DFT results

r2SCAN run on CaNi4PbSi2 [P-6m2], neutral Si-on-Pb antisite, 32-atom cell finished: electronic DOS in a window of about ±0.4 eV centered on the Fermi energy = 0.564 states/eV per atom
LDA run on IrRh2Al3 [C2/m, no. 12] finished: a-axis lattice constant = 4.185 angstrom, b-axis length = 12.57 angstrom, unit-cell edge length c = 2.964 angstrom
LDA run on InSc3Al2N6 [P3m1, no. 156], Fe substitutional on Sc (FeSc) (site 2 of 3), 1 in 9 finished: total magnetization of the cell = 5 μB, largest on-site spin moment = 3.703 μB
SCAN run on Al2NP [R-3m, no. 166], S substitutional on P (SP), 1 in 7 (remark: doubtful: it includes the strain energy of another functional's geometry) finished: substitution energy E_sub = -0.9 eV
r2SCAN+rVV10 run on SbNiO3 [R3, no. 146], neutral Sb on the Ni site (SbNi) (site 1 of 2), 40-atom cell, from the pure elements (remark: doubtful: it includes the strain energy of another functional's geometry) finished: formation energy = 2.8 eV
PBE run on Hf2Ta3C5 [C2/m, no. 12], neutral Ta vacancy defect (VTa) (site 2 of 2), 30-atom cell, from the pure elements finished: formation energy = 4.5 eV
MACE-MPA-0 (machine-learned potential) run on BaI2 [P31m], neutral Ba interstitial, 27-atom cell, Ba-rich (remark: doubtful) finished: formation energy = 0.3 eV
PBE run on Bi2TiAlO6 [I4mm, no. 107] (remark: doubtful: it includes the strain energy of another functional's geometry) finished: E_f = -2.0 eV/atom
HSE06@PBE run on lead carbonate, (010) thin film, about 8 Å thick, with S for the outermost O finished: ionization potential (IP) = 6.3 eV
PBE+D3(BJ) run on AsPS3 [P21/c, no. 14], 2D sheet, 4 layers finished: ionization potential (IP) = 5.6 eV
LDA run on TaTe2 [P63mc], sheet, 4 layers finished: electronic DOS in a window of about ±0.2 eV centered on the Fermi energy = 0.849 states/eV per atom
PBEsol run on Hf5ZrN6 [C2/m, no. 12] finished: E_f = -2.0 eV/atom
r2SCAN run on Zr5C2N3 [R-3m], P substituting for C, 25% P finished: electronic DOS in a window of about ±0.4 eV centered on the Fermi energy = 0.279 states/eV per atom
rigid-ion Morse (force field) run on ordered Sn0.25Si0.5Ge0.25O2 [Pmmm, no. 47] finished: bulk modulus = 274 GPa
PBEsol run on Ga2AlAsSb2 [P3m1, no. 156], neutral Al on the As site (AlAs), 24-atom cell, from the pure elements (remark: doubtful) finished: formation energy = 2.0 eV
PBE run on In2AlN3 [Cmc21, no. 36], neutral N vacancy defect (VN) (next to 2 Al and 2 In), 24-atom cell finished: average nearest-neighbor outward relaxation at the defect site = 0.018 angstrom, largest displacement of a host atom = 0.216 angstrom
PBE+D3 run on SnGe2N4 [P21/m, no. 11], neutral Ge vacancy defect (VGe) (site 1 of 2), 28-atom cell finished: total magnetization of the cell = 4 μB, largest on-site spin moment = 0.900 μB
PBE run on HfZr2N3 [P-3m1], (10-10) surface, 11.2 Å film finished: surface energy σ = 2.4 J m-2
r2SCAN+rVV10 run on TaMoSe4 [P-6m2, no. 187], neutral H interstitial (H_i), 24-atom cell finished: electronic DOS in a window of about ±0.4 eV centered on the Fermi energy = 0.247 states/eV per atom
PBE run on AgAu, (101) thin film, about 10 Å thick ({111} on the underlying cubic axes), with Pt for the outermost Ag finished: WF = 5.4 eV
PBEsol run on orthorhombic platinum silicide, under -2% of biaxial strain in the (001) plane finished: electronic DOS in a window of about ±0.4 eV centered on the Fermi energy = 0.251 states/eV per atom
PBEsol run on In6N5P [P3m1, no. 156] finished: a-axis lattice constant = 3.612 angstrom, unit-cell edge length c = 17.91 angstrom
PET-OMat-S (machine-learned potential) run on CuPt-ordered GaP0.5As0.5, (11-20)-oriented surface, 6.0 Å film finished: surface energy σ = 0.7 J m-2
r2SCAN run on ordered PtGe0.5Si0.5 [Pmma, no. 51], As substitutional on Ge (AsGe), 1 in 8 finished: a-axis lattice constant = 4.949 angstrom, b-axis length = 4.977 angstrom, unit-cell edge length c = 4.997 angstrom, average distance from the dopant site to its 6 nearest neighbors = 2.575 angstrom, ΔV/V (per-atom volumes) = 0.625 %